Compound  Space group  Case  Functional  Remark  Height of the crossing point above the initial-state minimum in the configuration coordinate diagram, hole capture at q = -2 [eV]
monoclinic HfO2  P21/c  Sc on Hf's site next to interstitial H, net spin 1 μB at charge -1 and 0 μB at charge -2  HSE06  one charge is never the lowest (negative U); the pair isn't bound at some charges; one vibration describes it poorly; the host also self-traps holes; such barriers missed their lab check, and real ones can be far lower  0.74